DFT results

Sc4TaRh5 (P4/mmm, #123) by DFT-r2SCAN → mean Bader basin volume V_Bader of Sc 10.1 Å^3, mean Bader basin volume V_Bader of Ta 13.8 Å^3, mean Bader basin volume V_Bader of Rh 22.1 Å^3
CsK3Au2H6 (P-3m1, #164) by DFT-r2SCAN → ab-plane effective electron mass 0.77 m_0, conduction-band effective mass along c 0.93 m_0
Ti3Cu4Si6 (I4/mmm, #139) by DFT-r2SCAN → intensity reflection coefficient at 450 nm 51 %, intensity reflection coefficient at 550 nm 54 %, intensity reflection coefficient at 633 nm 54 %, intensity reflection coefficient at 650 nm 54 %
SrPd4Te2 (P4_2/mnm, #136) by DFT-r2SCAN → calculated E_gap with SO coupling 0.00 eV
Mg2RuPt9 (P4/mmm, #123) by DFT-r2SCAN → incompressibility 217 GPa
Ag4ZnF6 (P4/mnc, #128) by DFT-HSE06 → calculated band gap Eg 2.5 eV
RhPt4Cu3 (I4/mmm, #139) by DFT-r2SCAN → Re εr at 633 nm wavelength -18, imaginary part of the relative permittivity at 633 nm 26
Li2CaH4 (I4_1/amd, #141) by DFT-r2SCAN → VB1–VB2 splitting 0.00 eV
C28H34Cl4Cu2N4O2 (P1, #1) by r2SCAN+rVV10 → first-neighbor distance r(H–O) 0.97 Å, first-neighbor distance r(H–C) 1.08 Å, first-neighbor distance r(N–C) 1.32 Å, closest C–C contact distance 1.38 Å, first-neighbor distance r(N–Cu) 2.01 Å, first-neighbor distance r(H–Cl) 2.23 Å
K3Y3NpSe8 (R-3m, #166) by r2SCAN+rVV10 → ΔEf -2.0 eV per atom
NaTlIn2I4 (P2/m, #10) by r2SCAN+rVV10 → per-atom electron population of the occupied Tl(6s) states 2.0, centre of gravity of the occupied Tl 6s states with respect to the top of the valence band -4.95 eV, per-atom electron population of the occupied Tl(6p) states 1.0, per-atom electron population of the occupied In(5s) states 2.0, centre of gravity of the occupied In 5s states with respect to the top of the valence band -3.42 eV, per-atom electron population of the occupied In(5p) states 1.0
RbPbCl3 (R-3) by r2SCAN+rVV10 shifted to the HSE06 gap → n⊥c (λ = 589 nm) 1.82, refractive index for 589 nm light polarised parallel to the c-axis 1.80
Ba2SrBiO6 (R-3, #148) by DFT-r2SCAN → spontaneous magnetization 0.067 T, electron spin polarisation at εF -100 %
Zr5ZnGe3 (P6_3/mcm, #193) by DFT-r2SCAN → average imaginary part of the interband relative permittivity (800–2500 nm) 25
LiMnCl3 (R-3, #148) by r2SCAN+U shifted to the HSE06 gap → n⊥c (λ = 589 nm) 1.80, refractive index for 589 nm light polarised parallel to the c-axis 1.79
Sc5W2C7 (Cmmm, #65) by DFT-r2SCAN → N(EF) with SOC 0.20 per eV per atom, cohesive energy with SOC 6.90 eV per atom
Cr2TiO4 (I4_1/amd, #141) by r2SCAN+U shifted to the HSE06 gap → long-wavelength index of refraction 2.16, optical dielectric constant 4.67, RI at 589 nm 2.26, double refraction at long wavelengths 0.055, birefringence at 589 nm 0.041, Abbe no. 15
BaAgZnSb2 (I-4m2, #119) by r2SCAN+rVV10 → avg. Bader charge (Ba) 1.31 e, avg. Bader charge (Ag) -0.17 e, avg. Bader charge (Zn) 0.29 e, avg. Bader charge (Sb) -0.71 e
LaCo3Si2 (P6/mmm) by DFT-r2SCAN → free-carrier plasma energy without interband screening 4.13 eV, lowest principal unscreened plasma frequency 2.49 eV, lowest-energy plasmon 15.63 eV, −ε′/ε″ (633 nm) 0.18, solar energy absorption of an opaque layer 44 %, daylight transmittance of a 10 nm film 33 %
Ca5SnS6 (C2/m, #12) by DFT-r2SCAN → EFG Vzz (Sn) 0.41 ×10²¹ V/m², (Vxx − Vyy)/Vzz at the Sn site 0.01
Ba2ZnS2F2 (P-4m2, #115) by DFT-r2SCAN → ab-plane effective electron mass 0.31 m_0, conduction-band effective mass along c 0.87 m_0
SmTiO3Cl (C2/m) by DFT-HSE06 (remark: 4f levels left out) → calculated smallest direct gap 5.00 eV
C16H15NO2S (P-1, #2) by DFT-HSE06 → calculated band gap Eg 3.6 eV
SrCa3Sn4O12 (Pm, #6) by r2SCAN shifted to the HSE06 gap → index of refraction along b at a wavelength of 589 nm 1.95, principal refractive index at 589 nm (axis inclined 11° to c) 1.96, refractive index at 589 nm for light polarized at 11° to a 1.96